Simulation summary

hunchunite (Au₂Pb), +1.2% biaxial strain in the (110) plane by DFT-LDA => min. optical phonon freq. at Γ (imag. as negative) -27.55 1/cm
ordered AlP₀.₅Sb₀.₅ in P3m1, -3% uniaxial strain along [11-20] by CHGNet 0.3.0 (machine-learned potential) => min. optical phonon freq. at Γ (imag. as negative) 47.59 1/cm